First-principles data

LiMgFe4O8 (space group F-43m)
functional: MACE-MPA-0 (machine-learned potential)
remark: not the ground state
elastic Debye temperature θ$_{D}$: 575.8 K